Relaxed structures from a DFT study of these cases:
- a Si vacancy with N in place of C beside it near the interface of SiO2 on the polar faces of 4H-SiC
- a Si vacancy near the interface of SiO2 on the polar faces of 4H-SiC

They can include metastable forms and reference structures, such as a clean host or a free molecule. Learned potentials proposed many of the starting structures, and made any amorphous part.

A periodic cell (C90H8NO63Si119, net moment 1 μB), relaxed in r2SCAN:
281
Lattice="11.0972 0 0 -0.4268 11.089 0 -0.8096 0.6209 25.9901" pbc="T T T"
C 4.06 4.636 0.498
C 4.931 1.635 0.639
C 3.17 7.627 0.621
C 7.959 1.042 0.728
C 1.884 2.383 0.749
C 0.971 5.302 0.719
C 6.157 6.864 0.693
C 8.274 9.028 0.694
C 2.316 10.561 0.749
C 10.849 0.113 0.754
C 10.012 3.052 0.775
C 7.031 3.891 0.77
C 9.182 6.068 0.806
C 0.182 8.29 0.794
C 5.302 9.817 0.775
Si 3.624 2.899 1.225
Si 2.753 5.854 1.163
Si 6.595 2.176 1.339
Si 5.736 5.131 1.287
Si 7.852 7.323 1.344
Si 4.876 8.086 1.325
Si 1.895 8.82 1.335
Si 7.032 10.322 1.262
Si 1.458 0.663 1.369
Si 0.604 3.58 1.373
Si 8.736 4.318 1.381
Si -0.227 6.586 1.425
Si 9.981 9.501 1.368
Si 4.032 11.043 1.354
Si 9.632 1.366 1.486
C 2.751 5.844 3.119
C 6.594 2.151 3.227
C 3.619 2.898 3.153
C 5.727 5.113 3.189
C 7.874 7.321 3.228
C 4.878 8.074 3.21
C 1.905 8.807 3.225
C 9.998 9.523 3.249
C 7.033 10.312 3.185
C 4.034 11.036 3.234
C 1.468 0.67 3.251
C 9.6 1.389 3.322
C 0.617 3.61 3.252
C 8.735 4.357 3.254
C -0.223 6.572 3.279
Si 3.184 1.178 3.849
Si 5.308 3.386 3.833
Si 2.34 4.125 3.811
Si 7.438 5.595 3.847
Si 4.449 6.345 3.819
Si 1.495 7.073 3.842
Si 6.589 8.573 3.832
Si 6.17 0.43 3.855
Si 0.209 1.896 3.912
Si 8.297 2.634 3.883
Si 10.444 4.845 3.884
Si 9.582 7.805 3.879
Si 3.607 9.307 3.86
Si 0.617 10.028 3.87
Si 8.724 10.752 3.892
C 6.169 0.418 5.75
C 5.312 3.38 5.733
C 2.343 4.123 5.722
C 7.442 5.597 5.738
C 4.455 6.35 5.728
C 1.493 7.074 5.738
C 6.588 8.568 5.735
C 3.185 1.172 5.755
C 0.2 1.898 5.787
C 8.296 2.634 5.765
C 10.442 4.851 5.764
C 9.586 7.809 5.761
C 3.608 9.305 5.758
C 0.618 10.032 5.764
C 8.721 10.757 5.775
Si 1.481 0.669 6.397
Si 9.578 1.398 6.383
Si 6.585 2.139 6.375
Si 3.612 2.893 6.38
Si 0.64 3.63 6.375
Si 8.727 4.364 6.37
Si 5.728 5.109 6.351
Si 2.762 5.841 6.37
Si -0.216 6.58 6.367
Si 7.867 7.329 6.354
Si 4.886 8.076 6.383
Si 1.903 8.801 6.377
Si 10.009 9.533 6.394
Si 7.012 10.28 6.397
Si 4.038 11.027 6.39
C 8.73 4.364 8.25
C 5.723 5.109 8.228
C -0.212 6.585 8.246
C 7.865 7.337 8.224
C 1.48 0.671 8.288
C 9.578 1.397 8.256
C 6.582 2.13 8.259
C 3.613 2.888 8.28
C 0.644 3.631 8.255
C 2.76 5.837 8.26
C 4.891 8.086 8.309
C 1.902 8.804 8.26
C 10.008 9.538 8.28
C 7.012 10.284 8.292
C 4.037 11.023 8.291
Si 6.99 3.863 8.839
Si 9.161 6.122 8.83
Si 7.877 0.924 8.92
Si 4.883 1.658 8.941
Si 1.91 2.403 8.921
Si 10.039 3.113 8.851
Si 4.033 4.611 8.911
Si 1.056 5.349 8.909
Si 6.168 6.826 8.876
Si 3.178 7.564 8.898
Si 0.199 8.306 8.899
Si 8.291 9.047 8.899
Si 2.334 10.521 8.907
Si -0.664 11.269 8.905
Si 5.316 9.814 8.967
C 10.05 3.103 10.714
C 6.986 3.841 10.693
C 9.166 6.131 10.683
C 6.298 6.686 10.718
C 2.994 7.503 10.739
N 5.363 10.009 10.738
C 7.891 0.928 10.833
C 1.907 2.408 10.829
C 4.034 4.602 10.824
C 1.047 5.335 10.822
C 0.18 8.309 10.794
C 8.262 9.058 10.796
C 2.359 10.52 10.797
C -0.661 11.277 10.797
C 4.877 1.661 10.872
Si 8.729 4.364 11.11
Si 1.485 0.672 11.408
Si 5.755 5.075 11.413
Si -0.25 6.568 11.404
Si 7.878 7.32 11.421
Si 1.899 8.815 11.435
Si 9.995 9.554 11.397
Si 6.98 10.29 11.424
Si 9.593 1.434 11.454
Si 6.609 2.162 11.454
Si 3.599 2.899 11.502
Si 0.602 3.619 11.46
Si 2.771 5.827 11.469
Si 4.061 10.989 11.452
C 8.737 4.346 12.835
C 1.479 0.675 13.264
C 5.812 5.077 13.293
C -0.28 6.537 13.308
C 7.9 7.279 13.318
C 1.882 8.8 13.309
C 10.011 9.563 13.263
C 7.003 10.274 13.321
C 9.588 1.457 13.432
C 6.623 2.174 13.388
C 0.566 3.626 13.416
C 2.787 5.855 13.369
C 4.033 10.97 13.378
C 3.582 2.917 13.467
Si 7.636 5.441 13.818
C 4.925 8.061 13.786
Si 3.168 1.14 13.95
Si 8.358 2.881 13.889
Si 10.197 4.795 13.861
Si 1.428 7.072 13.908
Si 9.606 7.821 13.864
Si 0.611 10.047 13.89
Si 8.727 10.785 13.923
Si 6.167 0.428 13.971
Si 0.231 1.874 14
Si 5.348 3.399 13.976
Si 4.545 6.27 13.968
Si 6.69 8.539 14.037
Si 2.247 4.191 14.054
Si 3.533 9.244 14.091
C 8.723 4.406 15.161
H 1.276 7.138 15.356
O 9.594 7.975 15.496
O 0.647 10.217 15.537
O 6.047 0.438 15.588
O 2.973 0.997 15.583
O 5.513 3.571 15.614
O 4.75 6.079 15.598
O 8.758 10.55 15.56
O 0.453 1.668 15.661
O 1.997 4.473 15.672
O 7.059 8.591 15.659
O 3.235 9.007 15.713
Si 1.544 0.538 16.225
H 8.705 4.443 16.247
Si 8.557 9.044 16.162
Si 5.174 4.842 16.558
Si 6.215 0.77 17.149
H 10.406 1.766 17.089
Si 2.4 5.11 17.118
O 2.455 6.728 17.121
Si 3.052 8.242 17.148
O 7.452 1.796 17.311
O 3.865 4.506 17.447
O 6.268 5.228 17.676
O 8.827 8.996 17.73
O 4.886 1.494 17.751
O 4.536 8.193 17.777
O 1.249 11.486 17.825
O 10.02 1.54 17.947
O 6.066 10.431 17.878
O 2.055 9.061 18.128
O 1.488 4.561 18.338
Si 8.61 2.163 18.381
O 8.728 3.785 18.52
Si 5.579 9.075 18.626
O 8.958 6.498 18.699
Si 8.411 8.009 18.941
O 6.797 8.084 19.005
Si 1.47 10.321 18.962
Si 4.55 2.216 19.169
O 2.983 2.582 19.314
Si 5.883 5.032 19.279
O 5.471 3.486 19.481
Si 8.709 5.091 19.483
Si 1.873 3.691 19.668
H 4.842 5.95 19.732
O 0.047 10.053 19.666
O 8.162 1.457 19.77
O 4.855 9.533 19.985
O 7.237 5.242 20.143
O 0.517 2.989 20.213
O 2.505 10.659 20.184
O 4.978 1.139 20.286
O 9.04 8.6 20.295
O 9.81 4.885 20.64
Si 4.061 10.746 20.675
Si 10.081 9.711 20.833
O 2.424 4.654 20.882
Si 8.656 1.181 21.279
Si -0.526 3.613 21.301
O 9.241 11.002 21.33
O 9.499 2.497 21.731
O 1.05 6.71 21.753
O -0.231 9.041 22.083
O 7.336 0.944 22.205
Si 1.645 5.258 22.177
O 4.521 10.655 22.227
O 0.401 4.231 22.503
Si 0.192 7.648 22.758
Si 5.617 11.523 23.066
O 9.962 6.805 23.198
O 2.529 5.52 23.508
O 5.21 1.569 23.826
O 1.139 7.922 24.049
O 8.831 4.465 24.093
O 4.106 3.704 24.218
O 9.764 2.035 24.311
O 5.081 5.992 24.306
O 3.935 8.184 24.263
O 6.676 8.25 24.272
O 2.388 10.12 24.328
O 8.709 10.377 24.327
O 6.162 10.659 24.305
O -0.002 11.239 24.326
O 2.615 1.589 24.361
Si 9.589 5.882 24.465
Si 3.678 5.181 24.603
Si 4.069 2.208 24.745
Si 5.32 7.516 24.815
Si 2.441 8.565 24.762
Si 7.316 9.673 24.831
Si 1.497 11.322 24.897
Si 9.631 11.628 24.88
Si 8.796 3.125 25.038
O 7.442 2.144 25.318
O -0.094 5.668 25.278
O 8.546 6.768 25.348
H 0.993 3.016 25.644
H 6.252 4.5 25.665
H -0.646 8.865 25.689
H 4.46 10.449 25.672

A periodic cell (C90H8NO63Si119, charge +2, net moment 1 μB), relaxed in r2SCAN:
281
Lattice="11.0972 0 0 -0.4268 11.089 0 -0.8096 0.6209 25.9901" pbc="T T T"
C 4.063 4.642 0.493
C 4.932 1.643 0.634
C 3.174 7.633 0.614
C 7.962 1.049 0.723
C 0.973 5.308 0.716
C 6.161 6.87 0.687
C 8.279 9.033 0.693
C 2.319 10.567 0.745
C 10.851 0.117 0.754
C 1.886 2.389 0.75
C 10.014 3.058 0.776
C 7.035 3.897 0.768
C 9.186 6.072 0.805
C 0.183 8.295 0.792
C 5.305 9.825 0.768
Si 2.756 5.861 1.147
Si 3.627 2.906 1.214
Si 7.036 10.331 1.246
Si 6.596 2.183 1.329
Si 5.74 5.138 1.274
Si 7.856 7.327 1.333
Si 4.88 8.093 1.31
Si 1.897 8.825 1.32
Si 4.035 11.052 1.339
Si 1.46 0.666 1.361
Si 0.606 3.586 1.366
Si 8.74 4.324 1.375
Si -0.223 6.592 1.421
Si 9.984 9.505 1.361
Si 9.635 1.372 1.479
C 2.753 5.851 3.115
C 6.597 2.161 3.227
C 3.621 2.906 3.152
C 5.73 5.12 3.185
C 7.879 7.324 3.223
C 4.883 8.084 3.202
C 1.905 8.811 3.217
C 7.039 10.324 3.176
C 4.038 11.048 3.225
C 1.47 0.673 3.252
C 9.604 1.397 3.323
C 0.621 3.617 3.255
C 8.737 4.365 3.258
C -0.219 6.579 3.284
C 10.002 9.527 3.255
Si 6.174 0.439 3.839
Si 3.187 1.186 3.834
Si 5.31 3.395 3.822
Si 2.344 4.133 3.801
Si 7.438 5.602 3.837
Si 4.451 6.351 3.797
Si 1.5 7.079 3.831
Si 6.601 8.584 3.804
Si 3.605 9.321 3.83
Si 0.213 1.903 3.904
Si 8.3 2.641 3.875
Si 10.447 4.85 3.877
Si 9.582 7.809 3.874
Si 0.622 10.03 3.862
Si 8.73 10.76 3.88
C 6.174 0.429 5.748
C 3.185 1.178 5.748
C 5.312 3.389 5.737
C 2.348 4.132 5.727
C 7.439 5.604 5.745
C 4.459 6.363 5.714
C 1.497 7.078 5.745
C 6.607 8.585 5.707
C 3.604 9.324 5.728
C 0.207 1.905 5.791
C 8.299 2.643 5.769
C 10.445 4.856 5.77
C 9.581 7.811 5.776
C 0.627 10.029 5.776
C 8.732 10.767 5.775
Si 5.723 5.121 6.338
Si 7.854 7.335 6.346
Si 4.897 8.108 6.3
Si 1.486 0.673 6.383
Si 9.585 1.409 6.372
Si 6.587 2.151 6.366
Si 3.613 2.895 6.366
Si 0.646 3.637 6.368
Si 8.728 4.371 6.361
Si 2.773 5.85 6.358
Si -0.214 6.584 6.358
Si 1.921 8.798 6.367
Si 10.013 9.538 6.38
Si 7.023 10.293 6.373
Si 4.04 11.037 6.365
C 5.708 5.121 8.241
C 4.913 8.154 8.169
C 1.482 0.665 8.29
C 9.586 1.41 8.258
C 6.582 2.147 8.266
C 3.609 2.875 8.276
C 0.654 3.641 8.264
C 8.73 4.374 8.259
C 2.777 5.844 8.278
C -0.213 6.59 8.258
C 7.836 7.34 8.265
C 1.935 8.787 8.302
C 10.016 9.537 8.286
C 7.029 10.305 8.288
C 4.039 11.033 8.283
Si 10.046 3.126 8.847
Si 6.984 3.884 8.835
Si 9.152 6.127 8.813
Si 6.08 6.885 8.82
Si 3.293 7.577 8.842
Si 7.884 0.947 8.911
Si 4.883 1.659 8.936
Si 1.91 2.396 8.913
Si 4.023 4.576 8.92
Si 1.07 5.361 8.902
Si 0.213 8.306 8.875
Si 8.292 9.056 8.872
Si 5.33 9.838 8.924
Si 2.344 10.524 8.883
Si -0.665 11.275 8.89
C 5.304 6.751 10.587
C 3.941 7.092 10.601
C 10.055 3.124 10.717
C 6.958 3.902 10.696
C 9.15 6.136 10.682
N 5.38 10.001 10.716
C 7.892 0.954 10.834
C 1.885 2.374 10.832
C 1.095 5.369 10.827
C 0.203 8.293 10.792
C 8.249 9.06 10.787
C 2.38 10.504 10.789
C -0.677 11.274 10.796
C 4.881 1.621 10.878
C 3.989 4.429 10.853
Si 8.714 4.355 11.119
Si 1.451 0.678 11.422
Si 5.649 5.048 11.425
Si -0.22 6.552 11.429
Si 9.995 9.577 11.409
Si 6.966 10.321 11.423
Si 9.587 1.453 11.463
Si 6.595 2.183 11.459
Si 3.576 2.797 11.533
Si 0.613 3.624 11.47
Si 2.857 5.748 11.491
Si 8.106 7.389 11.497
Si 1.726 8.991 11.52
Si 4.095 10.968 11.461
C 8.734 4.34 12.842
C 1.474 0.659 13.272
C 5.798 5.081 13.298
C -0.284 6.528 13.317
C 7.868 7.268 13.302
C 1.896 8.775 13.306
C 10.005 9.554 13.268
C 6.999 10.28 13.316
C 9.588 1.456 13.442
C 6.617 2.179 13.391
C 0.566 3.622 13.421
C 2.797 5.844 13.383
C 4.034 10.957 13.383
C 3.573 2.888 13.494
Si 7.62 5.41 13.824
C 4.919 8.059 13.798
Si 8.349 2.874 13.903
Si 10.19 4.777 13.879
Si 1.432 7.04 13.92
Si 9.62 7.818 13.884
Si 0.589 10.058 13.921
Si 8.714 10.79 13.938
Si 6.163 0.435 13.988
Si 3.169 1.119 13.978
Si 0.231 1.871 14.018
Si 5.337 3.393 13.997
Si 4.547 6.269 14.006
Si 6.669 8.562 14.042
Si 2.245 4.173 14.079
Si 3.55 9.248 14.123
C 8.711 4.407 15.171
H 1.274 7.15 15.362
O 9.559 7.954 15.498
O 6.046 0.436 15.595
O 2.972 0.944 15.598
O 5.517 3.582 15.621
O 4.769 6.085 15.62
O 7.05 8.584 15.648
O 0.631 10.198 15.551
O 8.756 10.534 15.562
O 0.469 1.659 15.665
O 1.978 4.477 15.679
O 3.203 8.994 15.714
Si 8.536 9.038 16.186
Si 1.539 0.522 16.26
H 8.686 4.445 16.258
Si 5.175 4.842 16.59
Si 2.385 5.105 17.14
O 2.441 6.723 17.108
Si 6.219 0.763 17.169
H 10.438 1.838 17.15
Si 3.042 8.235 17.172
O 7.463 1.783 17.304
O 3.852 4.5 17.443
O 6.267 5.225 17.699
O 8.817 8.98 17.74
O 4.89 1.488 17.755
O 4.535 8.19 17.764
O 1.238 11.473 17.847
O 6.07 10.412 17.869
O 10.019 1.53 17.962
O 2.045 9.059 18.136
O 1.473 4.55 18.347
Si 8.607 2.159 18.396
O 8.726 3.782 18.509
Si 5.572 9.067 18.636
O 8.951 6.489 18.701
Si 8.401 7.994 18.965
O 6.786 8.07 19.005
Si 1.457 10.306 18.995
Si 4.546 2.206 19.181
O 2.979 2.577 19.302
Si 5.889 5.021 19.312
O 5.471 3.474 19.483
Si 8.717 5.081 19.49
Si 1.869 3.679 19.683
O 0.025 10.036 19.666
O 8.148 1.45 19.774
H 4.846 5.939 19.758
O 4.833 9.525 19.979
O 0.518 2.969 20.224
O 7.248 5.225 20.161
O 2.49 10.645 20.209
O 4.965 1.124 20.292
O 9.023 8.594 20.311
O 9.827 4.876 20.633
Si 4.051 10.734 20.693
Si 10.067 9.706 20.849
O 2.424 4.649 20.883
Si 8.648 1.18 21.287
Si -0.522 3.603 21.311
O 9.233 11.002 21.333
O 9.489 2.497 21.731
O 1.05 6.709 21.749
O -0.232 9.042 22.089
O 7.329 0.941 22.209
Si 1.644 5.258 22.179
O 4.525 10.638 22.236
O 0.404 4.228 22.508
Si 0.195 7.647 22.757
Si 5.615 11.518 23.072
O 9.965 6.806 23.196
O 2.531 5.525 23.506
O 5.205 1.564 23.825
O 1.144 7.923 24.047
O 8.829 4.471 24.093
O 4.116 3.71 24.213
O 9.766 2.041 24.311
O 5.087 5.997 24.303
O 3.942 8.192 24.259
O 6.685 8.252 24.268
O 2.393 10.128 24.323
O 8.713 10.38 24.325
O 6.164 10.663 24.317
O -0.001 11.242 24.323
O 2.61 1.601 24.361
Si 9.591 5.886 24.462
Si 3.684 5.186 24.593
Si 4.069 2.215 24.736
Si 5.327 7.521 24.803
Si 2.446 8.571 24.75
Si 7.322 9.675 24.825
Si 1.499 11.328 24.887
Si 9.633 11.633 24.874
Si 8.796 3.132 25.032
O 7.442 2.153 25.318
O -0.094 5.667 25.28
O 8.555 6.776 25.35
H 0.993 3.02 25.644
H 6.259 4.507 25.662
H -0.65 8.867 25.686
H 4.463 10.457 25.666

A periodic cell (C90H8NO63Si119, charge +2, net moment 1 μB), relaxed in r2SCAN:
281
Lattice="11.0972 0 0 -0.4268 11.089 0 -0.8096 0.6209 25.9901" pbc="T T T"
C 4.053 4.636 0.492
C 4.926 1.635 0.634
C 3.17 7.629 0.611
C 10.85 0.113 0.745
C 7.959 1.043 0.711
C 1.881 2.386 0.742
C 0.957 5.291 0.693
C 6.162 6.862 0.685
C 8.278 9.029 0.686
C 2.316 10.565 0.741
C 10.006 3.046 0.764
C 7.023 3.887 0.761
C 9.191 6.054 0.776
C 0.187 8.293 0.785
C 5.301 9.818 0.766
Si 3.62 2.902 1.22
Si 2.755 5.867 1.159
Si 6.583 2.174 1.334
Si 5.729 5.134 1.282
Si 7.845 7.34 1.343
Si 4.875 8.092 1.319
Si 1.9 8.829 1.33
Si 7.026 10.326 1.254
Si 4.028 11.047 1.348
Si 1.455 0.664 1.363
Si 0.591 3.572 1.372
Si 8.728 4.308 1.374
Si -0.226 6.609 1.431
Si 9.978 9.509 1.364
Si 9.628 1.363 1.481
C 3.616 2.897 3.149
C 2.746 5.844 3.112
C 1.467 0.671 3.245
C 6.593 2.149 3.221
C 0.614 3.61 3.247
C 8.733 4.357 3.245
C 5.724 5.112 3.183
C 7.878 7.318 3.22
C 4.877 8.073 3.203
C 1.905 8.808 3.219
C 10 9.523 3.244
C 7.034 10.312 3.177
C 4.034 11.035 3.23
C 9.6 1.388 3.317
C -0.224 6.572 3.271
Si 3.182 1.179 3.847
Si 5.304 3.386 3.83
Si 2.337 4.125 3.809
Si 7.433 5.594 3.843
Si 4.446 6.347 3.816
Si 1.498 7.079 3.842
Si 6.586 8.576 3.828
Si 6.166 0.43 3.853
Si 0.207 1.896 3.911
Si 8.294 2.633 3.88
Si 10.44 4.844 3.881
Si 9.579 7.813 3.88
Si 3.606 9.31 3.858
Si 0.617 10.033 3.869
Si 8.722 10.754 3.89
C 6.169 0.417 5.747
C 5.31 3.377 5.729
C 2.341 4.123 5.72
C 7.44 5.596 5.733
C 4.453 6.349 5.723
C 1.492 7.074 5.734
C 6.589 8.567 5.729
C 3.184 1.17 5.752
C 0.2 1.898 5.786
C 8.295 2.633 5.761
C 10.441 4.851 5.76
C 9.587 7.809 5.758
C 3.609 9.304 5.755
C 0.619 10.033 5.761
C 8.721 10.756 5.773
Si 5.727 5.106 6.346
Si 7.868 7.328 6.349
Si 1.482 0.669 6.398
Si 9.579 1.398 6.383
Si 6.585 2.138 6.373
Si 3.611 2.89 6.379
Si 0.638 3.629 6.376
Si 8.726 4.363 6.367
Si 2.761 5.839 6.37
Si -0.215 6.579 6.367
Si 4.887 8.073 6.38
Si 1.904 8.801 6.377
Si 10.011 9.534 6.394
Si 7.014 10.279 6.396
Si 4.039 11.025 6.391
C 8.728 4.364 8.247
C 5.721 5.106 8.223
C -0.211 6.585 8.245
C 7.868 7.338 8.219
C 1.48 0.671 8.288
C 9.577 1.396 8.257
C 6.58 2.128 8.258
C 3.611 2.886 8.279
C 0.643 3.631 8.257
C 2.759 5.836 8.259
C 4.892 8.084 8.308
C 1.903 8.803 8.258
C 10.009 9.538 8.279
C 7.011 10.283 8.291
C 4.037 11.021 8.29
Si 6.99 3.861 8.836
Si 9.163 6.121 8.828
Si 7.878 0.922 8.924
Si 4.883 1.654 8.946
Si 1.91 2.4 8.926
Si 10.039 3.112 8.856
Si 4.033 4.607 8.914
Si 1.057 5.348 8.914
Si 6.175 6.82 8.869
Si 3.179 7.563 8.9
Si 0.201 8.305 8.903
Si 8.294 9.047 8.9
Si 2.335 10.519 8.911
Si -0.662 11.268 8.909
Si 5.318 9.813 8.969
C 10.05 3.099 10.722
C 6.985 3.839 10.688
C 9.166 6.129 10.679
C 6.316 6.669 10.71
C 2.993 7.502 10.739
N 5.36 10.003 10.741
C 7.888 0.928 10.833
C 1.905 2.407 10.83
C 4.032 4.598 10.823
C 1.048 5.335 10.824
C 0.178 8.308 10.794
C 8.261 9.059 10.794
C 2.355 10.517 10.797
C -0.664 11.278 10.798
C 4.875 1.655 10.873
Si 8.719 4.371 11.114
Si 1.48 0.671 11.417
Si 5.743 5.074 11.427
Si -0.253 6.571 11.416
Si 7.877 7.327 11.434
Si 1.893 8.814 11.445
Si 9.993 9.555 11.406
Si 6.974 10.288 11.436
Si 9.587 1.431 11.471
Si 6.6 2.159 11.469
Si 3.594 2.897 11.516
Si 0.6 3.621 11.476
Si 2.769 5.828 11.482
Si 4.053 10.982 11.466
C 8.745 4.334 12.839
C 1.479 0.671 13.267
C 5.816 5.071 13.296
C -0.279 6.533 13.312
C 7.903 7.273 13.32
C 1.883 8.795 13.312
C 10.012 9.558 13.267
C 7.004 10.269 13.324
C 9.589 1.452 13.438
C 6.623 2.169 13.392
C 0.568 3.622 13.42
C 2.789 5.851 13.374
C 4.032 10.964 13.383
C 3.583 2.914 13.471
Si 7.634 5.438 13.827
C 4.927 8.058 13.786
Si 8.356 2.874 13.901
Si 10.2 4.792 13.872
Si 1.427 7.07 13.92
Si 9.607 7.82 13.877
Si 0.61 10.046 13.902
Si 8.726 10.779 13.936
Si 6.164 0.422 13.985
Si 3.167 1.136 13.962
Si 0.233 1.87 14.013
Si 5.347 3.395 13.992
Si 4.544 6.267 13.981
Si 2.246 4.189 14.07
Si 6.689 8.537 14.051
Si 3.531 9.239 14.106
C 8.718 4.405 15.161
H 1.272 7.132 15.367
O 9.593 7.973 15.503
O 0.645 10.218 15.541
O 6.043 0.433 15.595
O 2.973 0.993 15.588
O 5.518 3.572 15.62
O 4.759 6.075 15.601
O 8.758 10.544 15.566
O 0.457 1.668 15.665
O 1.988 4.474 15.677
O 7.062 8.585 15.663
O 3.23 8.997 15.716
Si 1.544 0.536 16.24
H 8.694 4.447 16.247
Si 8.557 9.041 16.179
Si 5.174 4.841 16.574
H 10.422 1.787 17.124
Si 2.393 5.107 17.131
O 2.45 6.724 17.119
Si 6.218 0.762 17.162
Si 3.05 8.238 17.163
O 7.458 1.789 17.303
O 3.859 4.5 17.445
O 6.267 5.228 17.687
O 8.827 8.994 17.742
O 4.891 1.488 17.759
O 4.537 8.188 17.778
O 1.249 11.487 17.834
O 6.071 10.42 17.877
O 10.019 1.532 17.965
O 2.05 9.061 18.13
O 1.482 4.552 18.346
Si 8.607 2.163 18.383
O 8.728 3.786 18.507
Si 5.579 9.068 18.633
O 8.959 6.496 18.698
Si 8.409 8.003 18.952
O 6.795 8.076 19.011
Si 1.465 10.318 18.97
Si 4.553 2.211 19.177
O 2.985 2.576 19.315
Si 5.886 5.029 19.294
O 5.473 3.482 19.484
Si 8.711 5.088 19.478
Si 1.872 3.679 19.674
H 4.844 5.945 19.747
O 0.037 10.053 19.663
O 8.147 1.465 19.772
O 4.85 9.529 19.987
O 7.244 5.235 20.15
O 0.521 2.975 20.226
O 2.497 10.653 20.193
O 4.975 1.134 20.297
O 9.036 8.594 20.307
O 9.816 4.88 20.633
Si 4.055 10.74 20.676
Si 10.072 9.716 20.83
O 2.421 4.646 20.888
Si 8.649 1.185 21.276
Si -0.529 3.608 21.299
O 9.232 11.005 21.331
O 9.491 2.499 21.738
O 1.052 6.715 21.748
O -0.232 9.056 22.085
O 7.334 0.943 22.214
Si 1.636 5.257 22.17
O 4.513 10.645 22.232
O 0.387 4.24 22.51
Si 0.194 7.66 22.739
Si 5.612 11.516 23.055
O 9.959 6.814 23.184
O 2.514 5.52 23.513
O 5.211 1.555 23.838
O 1.134 7.926 24.045
O 8.817 4.467 24.091
O 4.114 3.705 24.217
O 9.76 2.033 24.307
O 5.081 5.99 24.305
O 3.94 8.187 24.259
O 6.694 8.233 24.276
O 2.397 10.126 24.326
O 8.712 10.369 24.324
O 6.156 10.647 24.301
O -0.002 11.234 24.32
O 2.606 1.6 24.359
Si 9.582 5.88 24.427
Si 3.674 5.18 24.584
Si 4.066 2.207 24.732
Si 2.442 8.567 24.741
Si 5.322 7.514 24.798
Si 7.316 9.671 24.814
Si 1.498 11.325 24.881
Si 9.632 11.623 24.863
Si 8.789 3.12 25.022
O 7.435 2.139 25.315
O -0.111 5.704 25.281
O 8.564 6.772 25.352
H 0.988 3.02 25.636
H 6.244 4.494 25.656
H -0.641 8.865 25.679
H 4.46 10.45 25.663
